First-principles data

According to r²SCAN, substitutional Se on the S site (SeS) (site 3 of 4) in Ca₂GeS₄ in P2₁, no. 4 (1 in 16) has a substitution energy of 0.31 eV.
According to rev-vdW-DF2, substitutional C on the N site (CN) (site 1 of 3) in YScN₂ in C2, no. 5 (1 in 24) (remark: doubtful: it includes the strain energy of another functional's geometry) has a substitution energy of 4.07 eV.
According to MACE-MPA-0 (machine-learned potential), substitutional Mn on the Nb site (MnNb) (site 1 of 3) in Nb₅Mo in P4/mmm, no. 123 (1 in 20) has a substitution energy of -0.33 eV.
At the LDA level, substitutional Bi on the Ge site (BiGe) in Ti₅Ge₃ in P3̄1m, no. 162 (1 in 18) (remark: doubtful: it includes the strain energy of another functional's geometry) shows a substitution energy of 2.06 eV.
According to rVV10, substitutional Ta on the Se site (TaSe) in beta-GaSe in P6₃/mmc, no. 194 (1 in 16) (remark: doubtful: the cell isn't fully relaxed) has a substitution energy of 4.78 eV.
According to HSE, Mo substituting for Ti (site 3 of 3) in Ti3PtSi4 in Pm (1 in 12) (remark: doubtful: it includes the strain energy of another functional's geometry) has a substitution energy of 0.99 eV.
According to HSE, substitutional Fe on the Sn site (FeSn) in SrSnO₃ in Imma, no. 74 (1 in 6) has a substitution energy of 1.88 eV.
According to HSE, substitutional Co on the vanadium site (Co_V) in MnV₂O₄ in I4₁/amd, no. 141 (1 in 8) (remark: not the ground state; doubtful: it includes the strain energy of another functional's geometry) has a substitution energy of 2.66 eV.
According to optB88-vdW, substitutional Cd on the Au site (CdAu) (site 1 of 3) in Au₅Cu₃ in Cmmm, no. 65 (1 in 20) (remark: doubtful: it includes the strain energy of another functional's geometry) has a substitution energy of -0.33 eV.
At the r²SCAN+D3(BJ) level, substitutional Bi on the Se site (BiSe) in ZrPtS₂Se₂ in P3̄m1, no. 164 (1 in 8) shows a substitution energy of 1.10 eV.
At the HSE level, substitutional Lu on the Sc site (LuSc) (12-fold site) in Sc₃Rh in Pnma, no. 62 (1 in 24) shows a substitution energy of 0.16 eV.
At the MACE-MPA-0 (machine-learned potential) level, substitutional S on the N site (SN) in In₄NP₃ in Pmm2, no. 25 (1 in 4) shows a substitution energy of -1.61 eV.
At the r²SCAN level, substitutional S on the N site (SN) (site 1 of 4) in TiNbW₄N₆ in Pmm2, no. 25 (1 in 12) shows a substitution energy of 2.30 eV.
According to GGA-PBEsol, substitutional Ga on the Bi site (GaBi) (site 1 of 2) in beta-BiTaO₄ (1 in 4) has a substitution energy of -0.53 eV.
At the rev-vdW-DF2 level, Te substituting for S (next to 3 Hf) in HfTaS2Se2 in P3m1 (1 in 8) (remark: doubtful: it includes the strain energy of another functional's geometry) shows a substitution energy of 1.77 eV.
According to PET-OMAD-S (machine-learned potential), substitutional Ga on the Sn site (GaSn) in LaPt₃Sn in P2, no. 3 (1 in 6) has a substitution energy of -0.17 eV.
At the GGA-PBEsol level, substitutional F on the O site (F_O) (next to 4 V) in V₂Si₂O₇ in Fd3̄m, no. 227 (1 in 28) shows a substitution energy of 1.19 eV.
According to r²SCAN, substitutional As on the Te site (AsTe) (site 2 of 2) in Pt₂SSe₂Te in Pm, no. 6 (1 in 4) (remark: doubtful: it includes the strain energy of another functional's geometry) has a substitution energy of 0.19 eV.
According to HSE06+D3(BJ), P substituting for S in In3Se2S in C2/m (1 in 6) (remark: doubtful: it includes the strain energy of another functional's geometry) has a substitution energy of 2.29 eV.
According to GGA-PBEsol, substitutional As on the Se site (AsSe) (4-fold site) in CuBSe₂ in C2/m, no. 12 (1 in 16) has a substitution energy of 1.09 eV.
At the PET-OMat-S (machine-learned potential) level, substitutional W on the Cr site (WCr) in β-Cr₂N in P3̄1m, no. 162 (1 in 18) shows a substitution energy of 0.76 eV.
According to PET-OMAD-S (machine-learned potential), substitutional Ca on the La site (CaLa) (9-fold site) in La₂Pt₂Ge₃ in P2₁/m, no. 11 (1 in 8) has a substitution energy of 0.71 eV.
According to r²SCAN, substitutional Ag on the Au site (AgAu) in YAuSi in P31m, no. 157 (1 in 9) has a substitution energy of 0.60 eV.
At the GGA-PBEsol level, substitutional Ca on the Mo site (CaMo) in WC-type MoC (1 in 18) shows a substitution energy of 5.24 eV.
At the r²SCAN level, substitutional Mg on the In site (MgIn) in orthorhombic InS (1 in 16) (remark: doubtful: it relaxed to a cell whose proportions differ from the given one's by over 8%) shows a substitution energy of 0.06 eV.
At the GGA-PBEsol level, substitutional Eu on the Ba site (EuBa) in BaLaTe₂ in R3m, no. 160 (1 in 7) shows a substitution energy of 0.34 eV.
At the rev-vdW-DF2 level, Se substituting for As in BaAg4As2 in P42/mnm (1 in 8) (remark: doubtful: it includes the strain energy of another functional's geometry) shows a substitution energy of -0.73 eV.
According to SCAN+rVV10, substitutional In on the Sc site (InSc) (8-fold site) in Sc₅Si₃ in P6₃/mcm, no. 193 (1 in 30) (remark: doubtful: it includes the strain energy of another functional's geometry) has a substitution energy of 1.68 eV.
At the r²SCAN+D4 level, substitutional I on the Se site (ISe) in AuGaSe₂ in P4₂/m, no. 84 (1 in 16) shows a substitution energy of 1.42 eV.
At the SevenNet-l3i5 (machine-learned potential) level, Ag substituting for Si (12-fold site) in C49 TiSi2 in Cmcm (1 in 20) shows a substitution energy of 1.89 eV.
According to r²SCAN+rVV10, substitutional Ga on the B site (GaB) in YMn₂B₂ in I4/mmm, no. 139 (1 in 10) has a substitution energy of 0.62 eV.
At the SevenNet-0 (machine-learned potential) level, substitutional Bi on the Te site (BiTe) (6-fold site) in BaCaMnTe₃ in Cmcm, no. 63 (1 in 18) (remark: not the ground state) shows a substitution energy of 1.68 eV.